Computed values

## wurtzite GaN [P63mc], P on N's site next to interstitial N, charge 0, spin 1/2, about Cs symmetry, nucleus: Ga with 4 N at 1.91 to 1.96 Å, 4.7 Å from the atom with the most spin, mean of 2 alike
HSE results
remark: the isotropic part lacks core polarization
smallest-magnitude principal value of the ⁶⁹Ga hyperfine tensor: 21.8 MHz
intermediate-magnitude principal value of the ⁶⁹Ga hyperfine tensor: 21.9 MHz
principal value of A(⁶⁹Ga) with the greatest magnitude: 28.3 MHz

## monoclinic gallium(III) oxide, W at the Ga position (WGa), charge 0, spin 3/2, on the Ga site with 6 O at a mean 2.00 Å, about Cs symmetry, nucleus: Ga with 4 O at 1.82 to 1.86 Å, 3.4 Å from the atom with the most spin, mean of 2 alike
HSE results
remark: the isotropic part lacks core polarization
smallest-magnitude principal value of the ⁶⁹Ga hyperfine tensor: 24.8 MHz
intermediate-magnitude principal value of the ⁶⁹Ga hyperfine tensor: 24.9 MHz
principal value of A(⁶⁹Ga) with the greatest magnitude: 27.7 MHz

## ZB gallium arsenide, complex formed by S at the As position and a vacancy on the Ga sublattice (SAs–VGa), charge -1, spin 1/2, about Cs symmetry, nucleus: Ga with 4 As at 2.46 to 2.50 Å, 2.47 Å from the atom with the most spin, mean of 2 alike
HSE results
remark: the isotropic part lacks core polarization
smallest-magnitude principal value of the ⁶⁹Ga hyperfine tensor: 16.4 MHz
intermediate-magnitude principal value of the ⁶⁹Ga hyperfine tensor: 19.3 MHz
principal value of A(⁶⁹Ga) with the greatest magnitude: 51.1 MHz